Calculated properties

Compound, Space group, System, Method, Result, measured
CoNi₃Zn₂P₂, #6, -, DFT (r2SCAN), net magnetic moment μ 0.06 μB/atom, -
U3NiRu2Al3, P-62m, -, DFT (r2SCAN), formation energy -0.47 eV atom⁻¹, -
CeScN₂, #166, -, DFT (r2SCAN), net magnetic moment μ 0.00 μB/atom, -
La₂ThGeSe₃, #9, -, r²SCAN+rVV10, bulk modulus B 75 GPa, -
Sr₂CrZn₂As₂O₂, #139, -, DFT (r2SCAN), maximum magnetic moment on an individual atom 2.90 μ_B; magnetization 0.00 T; ferromagnetic stabilization energy relative to the lowest competing magnetic order -119 meV per magnetic atom, -
NiSO₄, #63, -, DFT-PBE, mass per unit volume 3.85 g/cm^3; signed distance to the hull of all other phases (positive above) -88 meV atom⁻¹; cohesive energy per atom 4.48 eV atom⁻¹, "density = 4.01 g/cm³ (orthorhombic (I), X-ray density, X-ray diffraction)"
La₂Mo₅O₂N₇, #123, -, DFT (r2SCAN), cell volume per atom 12.1 A^3/atom, -
Ta2BSe2, P-3m1, -, "r²SCAN+rVV10, harmonic", "lowest zone-centre optical mode frequency calculated with r2SCAN (negative if imaginary) 98 1/cm; r2SCAN maximum zone-center phonon frequency without the nonanalytic correction 639 1/cm; r2SCAN minimum phonon frequency ω_min over cell-doubling modes (< 0 if imaginary) 14 1/cm; largest imaginary phonon frequency (r2SCAN, given as negative, 0 if none) 0 1/cm; highest phonon frequency calculated with r2SCAN 656 1/cm; ⟨ωph⟩ (r2SCAN) 256 1/cm", -
Li2ReBr6, P-31m, -, r²SCAN+rVV10, net magnetic moment μ 0.00 μB/atom, -
CaGeF₆, #225, -, r²SCAN0, cell volume per atom 16.2 A^3/atom, -
CuBrCl, Cm, kelvin: 600, "PBEsol+DMFT on the frontier bands at 600 K, paramagnetic", calculated electronic gap of the paramagnetic phase from dynamical mean-field theory applied to the frontier bands 2.1 eV; long-lived local moment along one axis from paramagnetic DMFT on the frontier bands 1 μ_B; instantaneous local magnetic moment along one axis from DMFT on the frontier bands 1 μ_B, -
Ag₂HgS₂, #15, -, r²SCAN+rVV10, formation energy -0.10 eV atom⁻¹, -